First-principles data

[mBEEF] tetragonal LaBiS in P4/nmm, no. 129: ΔEf = -1.65 eV atom⁻¹